Calculated properties

According to r²SCAN, rhombohedral PtPd₄ (space group R3̄m, rhombohedral) (+2% [0001] uniaxial strain, lateral dimensions fixed) has a computed bandgap of 0.00 eV.

At the PET-OMat-S (machine-learned potential) level, AlTaCSi (space group R3m) shows a stiffness matrix element C44 of 72.40 GPa, an isotropic Poisson ratio (VRH) of 0.280, a longitudinal wave speed cL in a polycrystal of 5.941 km/s, a vt (polycrystal) of 3.287 km/s and a Debye temperature (elastic) of 458.9 K.